Calculated properties

formula & space group & system & theory & remark & result \\
\hline
orthorhombic SnGa4O7 & Pmn2_1, orthorhombic & - & r2SCAN (on a learned potential's structures, which DFT didn't relax again where its forces were small, with any size correction from that potential's own relaxations) & - & migration barrier for O by vacancies along the easiest path 1.04 eV \\
monoclinic InZnAgSe3 & Cm, monoclinic & interstitial hydrogen atom & a hydrogen-like model (on r2SCAN+rVV10's band mass) & a hydrogen-like estimate & defect's donor level by DD-RSH-CAM, below the conduction-band bottom 0.01 eV; defect's deepest level by DD-RSH-CAM, from the nearer band edge 0.01 eV \\
tetragonal CoMn2 & I4/mmm, tetragonal & - & r2SCAN & - & volume 12.6 Å³ per atom \\
LiTa3O8 & C2/c & - & r2SCAN & - & shear modulus 69 GPa; Young's modulus 174 GPa \\
monoclinic BiSb7Te12 & C2/m, monoclinic & - & r2SCAN+D4 & - & elongation of the equilibrium shape 1; flatness of the equilibrium shape 2.47; share of the equilibrium shape on its main form of face 51 %; mean surface energy of the equilibrium shape 0.24 J/m²; formation energy of a 5 nm particle -0.075 eV per atom; sphericity of the equilibrium shape 0.80 \\
B11 TiAu & P4/nmm & - & PBEsol & - & density 12.37 g/cm³; energy above competing phases -10 meV/atom; states at Fermi level 0.51 per eV per atom \\
orthorhombic Sn2BaS5 & Pccn, orthorhombic & - & r2SCAN & - & shear modulus 19 GPa; Young's modulus 47 GPa \\
monoclinic TaAlO4 & P2/c, monoclinic & - & G0W0 with spin-orbit coupling & - & calculated band gap 5.98 eV \\